Simulation summary

- wurtzite GaP (10-10) in P6₃mc, #186, terminated by GaP over GaP: r2SCAN energy of the lowest unoccupied surface state below the CBM 0.13 eV, azimuthally averaged tensile surface stress 0.4 N/m
- ordered Ga₀.₅Al₀.₅As₀.₅P₀.₅ (11-20) in R3m, #160, terminated by GaAlAsP over GaAlAsP: r2SCAN energy of the lowest unoccupied surface state below the CBM 0.35 eV, azimuthally averaged tensile surface stress 0.6 N/m
- ZnGeAsP (011) in I2₁2₁2₁, #24, terminated by a half-occupied layer of As over Zn: r2SCAN energy of the lowest unoccupied surface state below the CBM 0.41 eV, azimuthally averaged tensile surface stress 2.5 N/m
- ScCuOSe (001) in P4/nmm, #129, terminated by a half-occupied layer of Cu over Se: r2SCAN energy of the lowest unoccupied surface state below the CBM 0.79 eV, azimuthally averaged tensile surface stress -3.3 N/m
- Ba₃AsN (100) in C2/m, #12, terminated by BaAs over 2 Ba: r2SCAN+rVV10 energy of the lowest unoccupied surface state below the CBM 0.26 eV, azimuthally averaged tensile surface stress 0.3 N/m
- Ca3AsN in Pm-3m, (210) surface, ending in half a plane of CaAs over Ca2N: r2SCAN energy of the lowest unoccupied surface state below the CBM 0.33 eV, azimuthally averaged tensile surface stress 0.4 N/m
- delafossite AlCuO₂ (01-18) in R-3m, #166, terminated by O over CuAl: r2SCAN energy of the lowest unoccupied surface state below the CBM 1.29 eV, azimuthally averaged tensile surface stress 1.3 N/m
- BiSr₄PO (110) in I4mm, #107, terminated by a half-occupied layer of Sr over Sr₂BiPO: r2SCAN+rVV10 energy of the lowest unoccupied surface state below the CBM 0.24 eV, azimuthally averaged tensile surface stress 0.5 N/m